DFT results

Formula & Symmetry & Theory & Computed band gap E$_g$ [eV] \\
\hline
orthorhombic LuAsO$_4$ & Cmcm & HSE & 5.63 \\